[DFT-r2SCAN] tetragonal Nb2CuSi2 in P4/mbm, (310) facet: surface energy = 1.80 J/m2
[RPBE] cubic NiGeSi in F-43m, (331) facet, NM calculation: surface energy = 0.80 J/m2
[DFT-r2SCAN] Ba24Zr5MoO36 in P-3, (120) surface: surface energy = 0.65 J/m2
[DFT-r2SCAN] tetragonal PrIrAl6 in P4/mmm, (102) facet: surface energy = 1.22 J/m2
[DFT-PBEsol] SrZnBi2 in I4/mmm, (105) surface: surface energy = 0.51 J/m2
[r2SCAN+rVV10] B2 TaMo, (211) facet: surface energy = 3.57 J/m2
[DFT-r2SCAN] rhombohedral Sr3Ga2O6 in R-3c, (01-12) facet: surface energy = 0.99 J/m2
[DFT-r2SCAN] hcp Tc in P63/mmc, (10-10) surface: surface energy = 2.74 J/m2
[DFT-r2SCAN] monoclinic Pd5Se4 in P21/c, (10-2) facet: surface energy = 0.55 J/m2
[DFT-r2SCAN] MnP-type nickel monosilicide in Pnma, (001) facet, NM calculation: surface energy = 1.91 J/m2
[DFT-r2SCAN] orthorhombic CuGaTeS in I212121, (011) facet: surface energy = 0.39 J/m2
[DFT-r2SCAN] Mg12CdZn23O36 in Cm, (001) surface: surface energy = 1.15 J/m2